Q: What does r²SCAN+rVV10 give for Cs2KSn2Cl7 (space group I4/mmm)?
A: The 5p-projected electron count per Cs site in the occupied bands is 6.0, the cesium 5p band centre (filled states only, valence band top at zero) is -8.98 eV, the 3p-projected electron count per K site in the occupied bands is 6.0, the potassium 3p band centre (filled states only, valence band top at zero) is -14.93 eV, the 5s-projected electron count per Sn site in the occupied bands is 1.9 and the tin 5s band centre (filled states only, valence band top at zero) is -5.70 eV.

Task: estimate the DFT-r2SCAN result for Ag<sub>3</sub>Au<sub>3</sub>In<sub>2</sub> (space group Pmmm, No. 47).
Answer: 5p-projected electron count per In site in the occupied bands 2.4 and occupied In 5p band centre relative to E<sub>F</sub> -3.86 eV

Q: What does r²SCAN+rVV10 give for Ag2InBi2 (space group P21/m)?
A: The 6s-projected electron count per Bi site in the occupied bands is 1.9, the occupied Bi 6s band centre relative to E<sub>F</sub> is -10.92 eV, the 6p-projected electron count per Bi site in the occupied bands is 3.2 and the occupied Bi 6p band centre relative to E<sub>F</sub> is -2.94 eV.

Q: What does DFT-r2SCAN give for nalipoite (Li<sub>2</sub>NaO<sub>4</sub>P)?
A: The 3p-projected electron count per P site in the occupied bands is 1.1, the phosphorus 3p band centre (filled states only, valence band top at zero) is -4.52 eV, the 2p-projected electron count per O site in the occupied bands is 5.2 and the oxygen 2p band centre (filled states only, valence band top at zero) is -2.19 eV.

Task: estimate the r²SCAN+rVV10 result for Ga<sub>2</sub>I<sub>4</sub>InNa (space group P2/m, No. 10).
Answer: 5p-projected electron count per I site in the occupied bands 5.3 and iodine 5p band centre (filled states only, valence band top at zero) -3.20 eV

Task: estimate the DFT-r2SCAN result for AsCaIr (space group I4<sub>1</sub>md, No. 109).
Answer: 5d-projected electron count per Ir site in the occupied bands 8.3, occupied Ir 5d band centre relative to E<sub>F</sub> -2.71 eV, 4s-projected electron count per As site in the occupied bands 1.7, occupied As 4s band centre relative to E<sub>F</sub> -12.11 eV, 4p-projected electron count per As site in the occupied bands 3.9 and occupied As 4p band centre relative to E<sub>F</sub> -4.24 eV

Q: What does r²SCAN+U give for FeK<sub>2</sub>NpO<sub>6</sub> (space group Fm-3m, No. 225)?
A: The 5f-projected electron count per Np site in the occupied bands is 3.5, the neptunium 5f band centre (filled states only, valence band top at zero) is -2.42 eV, the 2p-projected electron count per O site in the occupied bands is 4.7 and the oxygen 2p band centre (filled states only, valence band top at zero) is -2.30 eV.

Task: estimate the r²SCAN+rVV10 result for Br<sub>4</sub>K<sub>2</sub>NaTl (space group P2/m, No. 10).
Answer: 3p-projected electron count per K site in the occupied bands 6.0, potassium 3p band centre (filled states only, valence band top at zero) -12.48 eV, 6s-projected electron count per Tl site in the occupied bands 1.9, thallium 6s band centre (filled states only, valence band top at zero) -3.30 eV, 6p-projected electron count per Tl site in the occupied bands 0.9 and 4p-projected electron count per Br site in the occupied bands 5.7

Q: What does DFT-r2SCAN give for Mo3Re2C (space group P4132)?
A: The 4d-projected electron count per Mo site in the occupied bands is 5.1, the occupied Mo 4d band centre relative to E<sub>F</sub> is -3.14 eV, the 5d-projected electron count per Re site in the occupied bands is 5.8, the occupied Re 5d band centre relative to E<sub>F</sub> is -3.15 eV, the 2p-projected electron count per C site in the occupied bands is 3.2 and the occupied C 2p band centre relative to E<sub>F</sub> is -4.73 eV.

Q: What does DFT-r2SCAN give for C14 Laves phase Mo<sub>2</sub>Ni<sub>3</sub>Si?
A: The 4d-projected electron count per Mo site in the occupied bands is 5.3, the occupied Mo 4d band centre relative to E<sub>F</sub> is -2.46 eV, the 3d-projected electron count per Ni site in the occupied bands is 8.7, the occupied Ni 3d band centre relative to E<sub>F</sub> is -2.53 eV, the 3p-projected electron count per Si site in the occupied bands is 3.1 and the occupied Si 3p band centre relative to E<sub>F</sub> is -4.60 eV.

Q: What does r²SCAN+U give for Ba2ZrWO6 (space group I4/mmm)?
A: The 2p-projected electron count per O site in the occupied bands is 5.0 and the oxygen 2p band centre (filled states only, valence band top at zero) is -4.07 eV.

Task: estimate the DFT-r2SCAN result for MnNb<sub>6</sub>Ru (space group I4/mmm, No. 139).
Answer: 4d-projected electron count per Nb site in the occupied bands 4.2, occupied Nb 4d band centre relative to E<sub>F</sub> -2.02 eV, 3d-projected electron count per Mn site in the occupied bands 5.7, occupied Mn 3d band centre relative to E<sub>F</sub> -2.25 eV, 4d-projected electron count per Ru site in the occupied bands 7.2 and occupied Ru 4d band centre relative to E<sub>F</sub> -2.88 eV

Q: What does r²SCAN+U give for Ca<sub>2</sub>CoNb<sub>2</sub>O<sub>8</sub> (space group C2/c, No. 15)?
A: The 3d-projected electron count per Co site in the occupied bands is 7.1, the cobalt 3d band centre (filled states only, valence band top at zero) is -2.49 eV, the 4d-projected electron count per Nb site in the occupied bands is 2.5, the niobium 4d band centre (filled states only, valence band top at zero) is -3.99 eV, the 2p-projected electron count per O site in the occupied bands is 5.0 and the oxygen 2p band centre (filled states only, valence band top at zero) is -2.66 eV.

Task: estimate the DFT-r2SCAN result for CFO<sub>3</sub>Y (space group P-62m, No. 189).
Answer: 4d-projected electron count per Y site in the occupied bands 1.0, yttrium 4d band centre (filled states only, valence band top at zero) -4.35 eV, 2p-projected electron count per C site in the occupied bands 1.4, carbon 2p band centre (filled states only, valence band top at zero) -6.24 eV, 2p-projected electron count per O site in the occupied bands 4.7 and oxygen 2p band centre (filled states only, valence band top at zero) -3.35 eV

Q: What does DFT-r2SCAN give for Hf<sub>6</sub>InZn<sub>5</sub> (space group Immm, No. 71)?
A: The 5d-projected electron count per Hf site in the occupied bands is 3.5, the occupied Hf 5d band centre relative to E<sub>F</sub> is -1.90 eV, the 3d-projected electron count per Zn site in the occupied bands is 9.9, the occupied Zn 3d band centre relative to E<sub>F</sub> is -7.35 eV, the 5s-projected electron count per In site in the occupied bands is 1.1 and the occupied In 5s band centre relative to E<sub>F</sub> is -6.59 eV.

Task: estimate the DFT-r2SCAN result for Mn5Pd4Au (space group P4/mmm).
Answer: 3d-projected electron count per Mn site in the occupied bands 5.4, occupied Mn 3d band centre relative to E<sub>F</sub> -3.83 eV, 4d-projected electron count per Pd site in the occupied bands 9.4, occupied Pd 4d band centre relative to E<sub>F</sub> -3.77 eV, 5d-projected electron count per Au site in the occupied bands 9.7 and occupied Au 5d band centre relative to E<sub>F</sub> -5.27 eV